Calculated properties

Task: estimate the r2SCAN+rVV10 result for vanadium monotelluride (P4/nmm) (at 300 K).
Answer: frequency below which heat is carried in 100 nm grains (50%) 59 cm-1 and frequency below which heat is carried in 100 nm grains (90%) 241 cm-1